Computed values

Pca2_1 Hf₀.₅Zr₀.₅O₂ (011) slab in vacuum (4 cation layers), polar axis along c, alternating Hf and Zr planes, 1 OH⁻ adsorbed on the positive surface and 1 H⁺ on the negative surface per 37 Å² cell by HSE06 on r2SCAN+rVV10 geometries (remark: this method missed its lab check; sensitive to the arrangement of H; the k-mesh can miss a band edge) → ionisation potential from the bulk valence band maximum at the positively polarised face 8.09 eV, ionization energy from the bulk VBM at the negative polar surface 6.82 eV
T-phase (P42/nmc) ZrO₂ (112) film with 8 layers of metal ions and vacuum on both sides, indices for (a, b, c) = (3.6, 3.6, 5.2) Å, 5 H₂O(ads) per 37 Å² on each side by one-shot HSE06 on r2SCAN+rVV10 orbitals and geometries (remark: this method missed its lab check; it may have no barrier to the lower form; some molecules are loosely bound and turn easily; sensitive to the arrangement of H; only metastable; the k-mesh can miss a band edge) → ionization energy from the bulk VBM averaged over both surfaces 6.74 eV
Pbcn HfO₂ (100) slab in vacuum (8 cation layers), indices in the a, b, c = 4.9, 5.7, 5.2 Å setting, adsorbate-free by one-shot HSE06 on r2SCAN+rVV10 orbitals and geometries (remark: this method missed its lab check; the k-mesh can miss a band edge) → ionization energy from the bulk VBM averaged over both surfaces 8.88 eV
substrate-free film of 8 cation planes cut parallel to (100) from a halite-type MgO crystal (Fm-3m), (2×2) cell, peroxide-type oxygen coverage of 1 added O per 35 Å² on each side by r2SCAN+rVV10 (remark: the same calculation in HSE06 missed its lab check; the k-mesh can miss a band edge) → ionization energy from the bulk VBM averaged over both surfaces 6.47 eV
unsupported 6-cation-layer slab model of the rutile (P42/mnm) TiO₂ (101) surface, -2% equibiaxial strain, adsorbate-free by r2SCAN+rVV10 (remark: not checked against measurements; the k-mesh can miss a band edge) → ionization energy averaged over both surfaces 7.07 eV, electron affinity averaged over both surfaces 4.62 eV, calculated E_g (counting any surface states) 2.4 eV
free-standing (100) film of 5 cation layers cut from body-centred tetragonal (P42/mnm) AlN, indices in the a, b, c = 5.3, 5.3, 3.1 Å setting, adsorbate-free by HSE06 on r2SCAN+rVV10 geometries (remark: this method missed its lab check; the k-mesh can miss a band edge) → ionization energy from the bulk VBM averaged over both surfaces 6.68 eV
freestanding Ga₂O₃ membrane with (2̄01) faces and 6 cation layers, taken from the β polymorph (C2/m), lattice allowed to relax in the film plane, areas evaluated as cut, nothing adsorbed, axes of the 12.2 × 3.0 × 5.8 Å cell by r2SCAN+rVV10 (remark: not checked against measurements; the k-mesh can miss a band edge) → ionization energy averaged over both surfaces 7.98 eV, electron affinity averaged over both surfaces 5.10 eV, calculated E_g (counting any surface states) 2.9 eV
freestanding HfO₂ membrane with (001) faces and 6 cation layers, derived from the monoclinic P21/c polymorph, 2×1 cell, bare, doped with 1 Ti for Hf per 53 Å² cell, dopants in the middle layers by one-shot HSE06 on r2SCAN+rVV10 orbitals and geometries (remark: not checked against measurements; the k-mesh can miss a band edge) → ionization energy averaged over both surfaces 8.16 eV, electron affinity averaged over both surfaces 3.38 eV, calculated E_g (counting any surface states) 4.8 eV